DFT results

At the DFT (PBEsol) level, a lone W atom adsorbed on H-covered Si(100)-2×1 (two H per dimer, one on each Si atom) (including reactions with the surface) (remark: the same calculation in r2SCAN+rVV10 missed its lab check; an atom lies within the surface; it reacts with the surface, and a lower structure may well be missing) shows an E_bind vs. free atom (> 0 if bound) of 5.39 eV.
According to HISS, an As dangling bond (backed by one As, one Ga and one In) with added F near the interface of Al2O3 on As-terminated In0.5Ga0.5As(001) (0.9 Å into the In0.5Ga0.5As from interface 1, the upper As-terminated (001) face of In0.5Ga0.5As against Al2O3) (remark: one site in one model; the site was built around H, so may be tight; a lower structure may be missing; the passivant doesn't stay bonded at the defect; the defect moves or rebonds away from this site; not checked against measurements) has an energy released on binding a free F atom, with the defect in charge state -1 both before and after of 5.24 eV, a F binding energy E_b (free-atom reference, positive if bound, E_F at In0.5Ga0.5As midgap) of 5.24 eV and a fluorine binding energy referenced to the isolated atom in the n-type limit (Fermi energy at the CBM of In0.5Ga0.5As, positive if favorable) of 5.55 eV.
According to transition-state theory on optB88-vdW//r2SCAN+rVV10, the reaction O-H* + HfCl4 → O-HfCl3* + HCl at a full inhibitor layer of acetylacetone (enol) (bound by Hacac + OH* → C5H7O2* + H2O; 2.0 per nm²) on a-TiO2 with an OH site density of 4.1 sites/nm² (at a gas pressure of 10 Pa, in a 1.46 nm² simulation cell) (remark: not checked against measurements; one patch of a glass that a learned potential made; with estimated vibrations) has an Arrhenius E_a of the reaction from the adsorbed state at 250 °C of 0.70 eV, a log10(k/s⁻¹) from the adsorbed state at 250 °C of 6.4, a log10(k_−1/s⁻¹) for the reverse step at 250 °C of 8.8, an Arrhenius activation energy of the gaseous product's desorption step, 250 °C of 0.46 eV, a base-10 logarithm of the product desorption rate constant in s⁻¹ at 250 °C of 11.4 and a log10 of the reactive uptake coefficient at 250 °C of 0.0.
According to hybrid DFT (HSE06), the Na_i defect in alpha-stannous oxide (space group P4/nmm) (remark: a lower state may be missing; this method missed its lab check) has a most positive thermodynamically stable charge state of 1 e and a q_min (lowest stable charge state) of 0.00 e.